Computed values

* clean NiSi(010) surface (indexed in Pnma with b as the shortest axis), surface Ni atom (bonded to 5 Si, and to Cl of the adsorbate; 0.2 Å above the adsorbate-free surface's top heavy atom) beside reacted WCl5 (split into Cl4W (on Ni and Si) and Cl (on Si)), θ = 0.89 nm⁻²: r2SCAN ΔSCF on r2SCAN+rVV10 geometries (remark: its lab check passed, but had no case like this; the thin slab distorts; the surface is metastable, as it has a lower form; other products may be lower) Ni 2p3/2 core-level shift with respect to the substrate line -1.21 eV, initial-state contribution to the substrate-referenced nickel 2p3/2 binding-energy shift -0.86 eV, final-state term of ΔEB(Ni 2p3/2) relative to the substrate peak -0.35 eV